Calculated properties

amorphous oxide with a metal composition of In:Ga:Zn = 1:2:1, Zn atom (neighbours O at 1.94, 1.97, 2.01 and 2.05 Å; nearest metal In at 2.96 Å; 4.78 Å from the defect) at an O vacancy holding two H (charge +1; as H2; the missing O was bonded to 1 In, 1 Ga and 1 Zn; nearest metals Ga at 2.0 Å, Zn at 2.0 Å, In at 2.9 Å, Ga at 3.1 Å and Ga at 3.2 Å)
functional: LAK on r²SCAN geometries
remark: not checked against measurements; a learned potential made the glass; the isotropic part lacks core polarization; this form is never the stable one in HSE06
Fermi contact term a$_{iso}$ for ⁶⁷Zn: 12.0 MHz
zinc-67 principal hyperfine parameter A of smallest magnitude: 11.2 MHz
principal ⁶⁷Zn hyperfine coupling constant of intermediate magnitude: 11.5 MHz
principal ⁶⁷Zn HFCC (largest in magnitude): 13.2 MHz

third intermediate in the aqueous cleavage of the Si-O bond of Si(OH)2F-OSi(OH)3 (a cluster model of SiO2) by acid hydrolysis with H3O⁺, 3 further explicit waters, etchant at 1 mol/L, associative path; at this point: adduct
functional: B3LYP-D4/C-PCM
length of the Si–O bond to the leaving group: 1.914 Å

gas-phase reaction SiH3OCH(CH3)2 → SiHOCH(CH3)2 + H2
functional: PBE0-D3(BJ)
remark: the same calculation in ωB97M-V missed its lab check on main-group barriers
ΔH‡(298 K), single step: 249.3 kJ/mol
transition-state entropy relative to reactants at 298 K and 1 bar, one step: -5 J/(mol K)

amorphous ternary oxide containing indium and zinc in a mole ratio of 1 to 5, Zn atom (bonded to 4 O; 2.28 Å from the defect) at interstitial H (charge -1; as a hydroxyl; nearest metals Zn at 2.3 Å, Zn at 2.4 Å, Zn at 2.4 Å, Zn at 2.5 Å and In at 2.8 Å)
functional: LAK on r²SCAN geometries
remark: such values missed their lab check; a learned potential made the glass; it may ionize in a larger cell; metals trap two of the electrons, and in HSE06 such forms are almost never as stable as charge +1
electric quadrupole interaction constant C_Q(⁶⁷Zn): -8.0 MHz

elementary step CHCHC(CHC)CHC* + * → CCHC(CHC)CHC* + H* on Co(0001)
functional: optB88-vdW//rev-vdW-DF2
remark: the same calculation in rev-vdW-DF2 missed its lab check
transition-state energy relative to the adsorbed reactant: 0.57 eV

gaseous MoCl3⁺, triplet, cation of: molybdenum trichloride
functional: ωB97X-D3(BJ)
net Hirshfeld charge on the Mo atom: 0.84 e
lowest Hirshfeld (stockholder) charge at any one chlorine centre: 0.02 e
highest q$_{Hirshfeld}$ among the Cl atoms: 0.07 e
Hirshfeld spin on Mo: 1.80
minimum stockholder (Hirshfeld) spin population at an individual Cl atom: 0.03
highest Cl Hirshfeld spin population: 0.16

isolated neutral Sn–Ta atom pair, lowest electronic state found, relative to the separate atoms
functional: scalar-relativistic LDA
remark: not checked against measurements; lacks spin-orbit coupling, which matters here
interatomic potential at 1.1 Å: 176.2 eV
interatomic potential at 1.2 Å: 114.8 eV
interatomic potential at 1.3 Å: 74.66 eV
interatomic potential at 1.4 Å: 48.44 eV
interatomic potential at 1.5 Å: 31.21 eV
interatomic potential at 1.6 Å: 19.73 eV

B$_{4}$C [No. 8], point defect Al$_{\mathrm{i}}$
functional: r²SCAN
Q$_{Bader}$(Al), q = +3: 2.49 e
Q$_{Bader}$(Al), q = +2: 2.49 e
Q$_{Bader}$(Al), q = +1: 2.48 e
Q$_{Bader}$(Al), q = -1: 2.46 e
Q$_{Bader}$(Al), q = -2: 2.41 e

the reaction SiCl2F2* → SiCl2F* + F* on Si-terminated NiSi2(111)
functional: harmonic transition-state theory on r²SCAN+rVV10//rev-vdW-DF2
remark: the same calculation in rev-vdW-DF2 missed its lab check on barriers; DFT didn't follow the whole path
decadic logarithm of the forward rate coefficient in s⁻¹ at 200 °C: 0.7
decadic logarithm of the forward rate coefficient in s⁻¹ at 300 °C: 2.7
decadic logarithm of the forward rate coefficient in s⁻¹ at 400 °C: 4.1
log10(k$_{rev}$/s⁻¹) at 300 °C, per site at unit coverages: -4.1
log10 of the reactive sticking probability at 300 °C: -10.7

freestanding (100)-oriented monoclinic Hf$_{0.5}$Zr$_{0.5}$O$_{2}$ (P21/c) thin film with a thickness of 6 cation layers, Hf and Zr in alternate planes, with 4 H2O taken up on each face per 27 Å² cell
functional: PBEsol on r²SCAN+rVV10 geometries
remark: not checked against measurements; some molecules are loosely bound and turn easily; sensitive to the arrangement of H
vacuum-level difference ΔE$_{vac}$ between the two sides (absolute value): 0.09 eV

F segregated at the Σ3 (112)[1$\bar{1}$0] symmetric tilt grain boundary in fcc Al, substituting on the most open Al site, one solute atom per 0.78 nm²
functional: r²SCAN
remark: this method missed its lab check; the solute relaxes over 1 Å off that site
segregation energy from substitutional solution in bulk aluminum (negative when the solute is bound): -0.40 eV

interstitial H in a stack of amorphous HfO2 between TaN(001) electrodes with 4.8 more O per nm², 3.2 Å inside the electrode from interface 1, 8.0×10¹³ per cm²
functional: PBEsol
remark: one site in one model; includes a wider rearrangement of the stack; not checked against measurements
formation energy with the electron reservoir at the electrode Fermi level and H$_{2}$ molecules as the atomic reservoir: 0.68 eV

freestanding (111)-oriented monoclinic ZrO$_{2}$ (P21/c) thin film with a thickness of 5 cation layers, with 1 NH3 taken up on each face per 49 Å² cell
functional: r²SCAN+rVV10
remark: not checked against measurements
mean Bader charge of the cations in cation layer 1, counted inward from the surface and averaged over the two faces: 2.64 e
mean Bader charge of the cations in cation layer 2, counted inward from the surface and averaged over the two faces: 2.67 e
mean Bader charge of the cations in cation layer 3, counted inward from the surface and averaged over the two faces: 2.67 e

pristine Cu(111), ordered monolayer of the carboxylic acid C13H23F3O2 (R-COOH → RCOO* + ½ H2, R = 12,12,12-trifluorododecyl), 3.04 molecules per nm², 1 per cell
functional: rev-vdW-DF2
N$_{gauche}$ in the tails: 0 per cell
mean number of adsorbate–substrate bonds: 2 per molecule
mean molecule–substrate oxygen–copper bond distance: 2.00 Å

H/Si(100)-(2×1) (two H per dimer, one on each atom), one impact of a neutral 50 eV Ar atom, incident along the normal, on a line that passes 1.92 Å from Si 1.2 Å below the top and 0.14 Å from Si 2.5 Å below the top, slab at 0 K
functional: r²SCAN molecular dynamics
remark: the slab is thin for this impact; one trajectory, not a mean
final kinetic energy E$_{k}$ of the atoms left behind after a 538 fs simulation: 2.74 eV
increase in potential energy at the end of the 538 fs run: 13.05 eV
E$_{diss}$ (damping into the surrounding solid, end of the 538 fs run): 10.46 eV

antipolar orthorhombic (Pbca) HfO2 with In on 12.5% of the cation sites and compensating vacancies on 3.12% of the O sites, stress-free, one quasi-random Hf28In4O62 cell
functional: PBEsol
remark: not checked against measurements
calculated energy gap (counting any defect levels): 3.46 eV

Ti-doped polar orthorhombic Hf$_{0.5}$Zr$_{0.5}$O$_{2}$ (Pca2₁) with Ti on 6.25% of cation sites, (111) film at -1% biaxial strain, one quasi-random Hf15Zr15Ti2O64 cell, uniform polarization reversal with oxygen crossing the cation planes, through Pbcm
functional: r²SCAN
remark: the same calculation in r2SCAN+rVV10 missed its lab check; real films switch at far lower fields
homogeneous-switching coercive field from the path's steepest slope, forward: 15.2 MV/cm
E$_{c}$ (intrinsic, max. path slope, backward): 15.3 MV/cm

H interstitial close to the Si(001)/Si$_{4}$O$_{5}$N$_{2}$ interface, 0.5 Å into the Si from interface 2, bonded to 1 N at charge +1, bonded to 1 Si at charge -1
functional: r²SCAN
remark: one site in one model; its depth differs with its charge; the same calculation in HSE06 missed its lab check
U_eff = E(q+1) + E(q−1) − 2E(q) at q = 0: -0.62 eV

scission of CH$_{2}$NH$_{2}$* into CH$_{2}$NH* and H* on the (100) face of the δ phase of Ni$_{2}$Si terminated by Ni (axes b < a < c)
functional: rev-vdW-DF2
d(N–H) at the transition state for the bond being cleaved: 1.49 Å
transition-state imaginary-mode wavenumber with immobile slab atoms, sign dropped: 1007 cm⁻¹
net atomic Bader charges summed over the adsorbate in the transition state: -0.07 e
ZPE correction to E$_{a}$,fwd: -0.22 eV

amorphous Al$_{2}$O$_{3}$ surface at a coverage of 7.2 OH per nm², Si atom (bonded to 2 F, and to O of the surface) of intact adsorbed SiF2, coverage 0.90 per nm²
functional: PBEsol ΔSCF on r²SCAN+rVV10 geometries
remark: its lab check passed, but had no case like this; one small patch, and a learned potential made the glass; the surface is metastable, as it has a lower form; a bond of the surface opens
silicon 2p3/2 ionisation energy referred to the adsorbate-free surface's vacuum level after calibration against a single measured line: 107.07 eV

gas-phase reactant complex for MoO$_{2}$Br$_{2}$ + Si(OH)(NH$_{2}$)$_{3}$ → MoO(OSi(NH$_{2}$)$_{3}$)(OH)Br$_{2}$, singlet; second reactant: a molecular model of a silanol on nitride; surface modeled: silicon nitride
functional: PBE0-D3(BJ)//ωB97X-D3(BJ)
remark: not checked against measurements
H(298 K) − ΣH(free reactants, 298 K): -82.3 kJ/mol

bare TiN(100), reaction Ru(dmbd)(CO)3 → Ru(dmbd)(CO)2* + CO* (Ru(dmbd)(CO)3 = tricarbonyl(2,3-dimethylbutadiene)ruthenium) at a full inhibitor layer of butylphosphonic acid (bound by BuPO3H2 → PC4H10O3* + ½ H2; 5.6 per nm²), less one molecule per cell,, 1.78 nm² cell
functional: optB88-vdW//r²SCAN+rVV10
remark: not checked against measurements; from a constrained structure, not a true saddle
energy of the transition state with respect to the separated reactants: 3.85 eV
TS energy on the inhibited surface relative to that on the uninhibited surface, each at its best site: 4.70 eV

KTaO$_{3}$ perovskite, (001) film at -2% biaxial strain, space group P4mm, pseudocubic axes a ≤ b
functional: r²SCAN+rVV10
remark: not checked against measurements
mean polar displacement Δ_Ta along a: 0.000 Å
average polar displacement of Ta along b: 0.000 Å
average polar displacement of Ta along c: 0.124 Å

HfP$_{2}$ [No. 62]
functional: optB88-vdW//rev-vdW-DF2
remark: not checked against measurements
ΔG$_{f}$ at T = 200 °C (harmonic, reference states: solid Hf, black P): -0.922 eV/atom
ΔG$_{f}$ at T = 300 °C (harmonic, reference states: solid Hf, black P): -0.918 eV/atom
ΔG$_{f}$ at T = 400 °C (harmonic, reference states: solid Hf, black P): -0.913 eV/atom